compound  symmetry  case  method  remark  result
Mg3ZnTe4  P-43m  -  DD-r2SCANH with spin-orbit coupling  -  DD-r²SCANH Eg(min. direct) − Eg(fundamental) 0.00 eV
triclinic Cs16Li16Co7O29(BO3)  No. 1  -  r2SCAN+U  -  average volume per atom 17 Å³/atom
triclinic Bi2TiO5  No. 1  (130)-oriented surface  DFT (r2SCAN)  may be polar  surface energy γ 1.0 J m⁻²
monoclinic Eu4WO7  No. 4  -  hybrid DFT (HSE06)  -  average volume per atom 15 Å³/atom